First-principles data

Task: estimate the DFT (PBEsol) result for the band of the Hf-O stretch of O bonded to Hf and Zn (mixed with the motion of the slab's own bonds; one mode per cell) at the reacting site after the step Hf-O-H* + ZnEt2 → Hf-O-ZnEt* + C2H6 (earlier: HfCl4 binds at O-H and loses Cl as HCl, then H2O replaces the grafted group's Cl with OH, releasing HCl (three times)) on (101)-oriented alpha-cristobalite SiO$_2$ with 4.9 Q3 Si-OH surface sites per nm² (1.6 nm² cell) (remark: not checked against measurements; another conformer than in r2SCAN+rVV10; the product may have lower forms; less sure, as it couples to atoms that were held).
Answer: infrared intensity (per cell, field normal to the surface) 56 km/mol